{"formula": "Ga4SiO8", "sg": "C2/m", "case": "(110) surface, 8.5 Å film", "xc": "HSEsol", "E_vac − E_VBM [eV]": 8.51}
{"formula": "ordered In0.25Ga0.25Al0.5P (100) surface", "sg": "I-42m", "case": "11.1 Å film", "xc": "optB88-vdW", "E_vac − E_VBM [eV]": 5.56}
{"formula": "ordered In1.5Ga0.5NAs (010) surface", "sg": "Cm", "case": "9.6 Å film", "xc": "HISS", "E_vac − E_VBM [eV]": 5.65}
{"formula": "In2Ga3Sb5", "sg": "I-4m2", "case": "(100) surface, 8.9 Å film", "xc": "PBEsol", "E_vac − E_VBM [eV]": 4.49}